Simulation summary

DFT (PBEsol) gives La$_{2}$Ga$_{2}$TeSe$_{3}$ (Pm) (remark: doubtful: the gap is so narrow that the bands may be inverted) a hole mass (harmonic mean over directions) of 0.282 m_e.
r2SCAN meta-GGA predicts that Zn4Sb2IBr (I-4) has a hole mass (harmonic mean over directions) of 0.630 m_e.
DFT (PBEsol) predicts that Zn$_{3}$SeTe$_{2}$ (P3m1) has a hole mass (harmonic mean over directions) of 0.183 m_e, a shear modulus (Hill average) of 25.17 GPa, a Young's modulus (Hill average) of 65.36 GPa, an elastic constant C11 of 92.80 GPa and an elastic constant C12 of 36.65 GPa.
SOGGA11 predicts that Sr4PbSe5 (I4/m) has a hole mass (harmonic mean over directions) of 0.446 m_e.
HSE06 hybrid DFT predicts that Cs$_{2}$RbKI$_{4}$ (Cmmm) (remark: doubtful) has a hole mass (harmonic mean over directions) of 1.204 m_e.
r2SCAN meta-GGA gives ordered Sc$_{0.2}$Al$_{0.8}$N (I$\bar{4}$m2) (remark: doubtful) a hole mass (harmonic mean over directions) of 1.307 m_e.
r2SCAN+D3(BJ) gives CaPdO$_{3}$ (P6$_{3}$22) (remark: doubtful) a hole mass (harmonic mean over directions) of 3.016 m_e.
DFT (PBEsol) predicts that ScAlF$_{6}$ (Fm$\bar{3}$m) (remark: doubtful) has a hole mass (harmonic mean over directions) of 2.965 m_e.
r2SCAN meta-GGA gives CsCaCO$_{3}$F (P$\bar{6}$m2) (remark: doubtful) a hole mass (harmonic mean over directions) of 1.725 m_e.
r2SCAN+rVV10+SOC gives Cs4Au2BiSb (Amm2) a hole mass (harmonic mean over directions) of 1.200 m_e.
rVV10 gives FrScTe2 (P63/mmc) a hole mass (harmonic mean over directions) of 0.350 m_e.
DFT (PBEsol) gives Cs$_{2}$Ca$_{2}$AsBi (P4mm) (remark: doubtful: two programs disagree under PBEsol) a hole mass (harmonic mean over directions) of 1.241 m_e.
OFR2 gives LaCuO2 (P63/mmc) (remark: doubtful) a hole mass (harmonic mean over directions) of 2.021 m_e.
r2SCAN+D3(BJ) predicts that vacancy-ordered double perovskite Cs$_{2}$ZrBr$_{6}$ (remark: doubtful) has a hole mass (harmonic mean over directions) of 1.279 m_e.
DFT (PBEsol) predicts that ordered MgSe$_{0.5}$Te$_{0.5}$ (R$\bar{3}$m) has a hole mass (harmonic mean over directions) of 0.298 m_e, a shear modulus (Hill average) of 37.67 GPa, a Young's modulus (Hill average) of 92.53 GPa, an elastic constant C11 of 106.1 GPa and an elastic constant C12 of 31.35 GPa.
DFT-LDA gives Ba$_{2}$AlTaO$_{6}$ (Fm$\bar{3}$m) a hole mass (harmonic mean over directions) of 1.128 m_e and a highest zone-centre vibration of the computed cell of 794.3 cm⁻¹.
r2SCAN+D3(BJ)-ATM predicts that TlGaCl$_{5}$F (P1) (remark: doubtful) has a hole mass (harmonic mean over directions) of 2.224 m_e.
DFT (PBEsol) gives SrRuZnH$_{6}$ (R3m) a hole mass (harmonic mean over directions) of 5.142 m_e, a shear modulus (Hill average) of 11.61 GPa, a Young's modulus (Hill average) of 32.37 GPa, an elastic constant C11 of 110.8 GPa and an elastic constant C12 of 36.23 GPa.
r2SCAN+D3(BJ) predicts that GdHBr$_{2}$ (P6$_{3}$/mmc) has a hole mass (harmonic mean over directions) of 0.979 m_e, a shear modulus (Hill average) of 17.90 GPa, a Young's modulus (Hill average) of 44.35 GPa, an elastic constant C11 of 98.83 GPa, an elastic constant C12 of 23.02 GPa and an elastic constant C13 of 7.18 GPa.
DFT (PBEsol) gives BeMg$_{4}$Se$_{3}$Te$_{2}$ (Imm2) (remark: doubtful) a hole mass (harmonic mean over directions) of 0.753 m_e.
DFT (PBEsol) gives RaSnO3 (Pm-3m) (remark: doubtful: two programs disagree under PBEsol) a hole mass (harmonic mean over directions) of 1.034 m_e.
SCAN predicts that Li$_{2}$YLuS$_{4}$ (I$\bar{4}$m2) has a hole mass (harmonic mean over directions) of 0.588 m_e and an energy of mixing from LiLuS2 and LiYS2 in the I41/amd structure of 3.052 meV/atom.
rVV10 predicts that PbCdSe2 (P3m1) has a hole mass (harmonic mean over directions) of 0.937 m_e, a shear modulus (Hill average) of 8.11 GPa, a Young's modulus (Hill average) of 22.58 GPa, an elastic constant C11 of 49.25 GPa and an elastic constant C12 of 32.19 GPa.
MS-B86bl gives HfPtO$_{4}$ (I4$_{1}$md) a hole mass (harmonic mean over directions) of 1.636 m_e.